DFT results

distorted form of the adsorbate-free c-TaN(100) surface, surface Ta atom (bonded to 4 N, and to O of the adsorbate; 0.1 Å below the adsorbate-free surface's top heavy atom) beside adsorbed atomic O, adsorbed at a surface density of 0.65 × 10¹⁴ per cm² by PBEsol ΔSCF on r²SCAN+rVV10 geometries (remark: its lab check passed, but had no case like this; the thin slab distorts; the surface is metastable, as it has a lower form; a lower magnetic state wasn't used; the slab is probably too thin, so it may be 0.4 eV off; a bond of the surface opens) → core-level Ta 4f7/2 binding-energy shift (relative to the substrate's own line) -0.03 eV